Q: What does r²SCAN give for half-Heusler ZrNiSn?
A: The lowest Γ-point phonon frequency excluding acoustic modes (imaginary reported as negative) is 197.2 cm⁻¹.

Q: What does optB88-vdW give for trigonal GaAlN2 (gallium aluminum nitride) (P3m1, No. 156) (+1.2% biaxial strain in the (0001) plane)?
A: The volume per atom is 11.5 Å³ per atom.

Q: What does PET-OMAD-S (machine-learned potential) give for cubic BaCa3S4 (barium calcium sulfide) (Pm-3m, No. 221)?
A: The volume per atom is 25.3 Å³ per atom.

Task: estimate the PBEsol result for BeZnSe2 (R3m).
Answer: electron band mass 0.15 m_e

Task: estimate the PBEsol result for MgAgAs-type TiPtGe (at 6 GPa).
Answer: incompressibility 196 GPa

Q: What does MS2 give for rock-salt HfC (Fm-3m, No. 225)?
A: The volume per atom is 12.4 Å³ per atom.

Task: estimate the PBEsol result for ZnO (zinc oxide) (+3.6% biaxial strain in the (0001) plane).
Answer: strain perpendicular to the (0001) plane -4.053 %

Task: estimate the PBEsol result for cubic BeMoO4 (beryllium molybdenum oxide) (F-43m, No. 216) (remark: without LO-TO splitting).
Answer: highest Γ-point phonon frequency 1041 cm⁻¹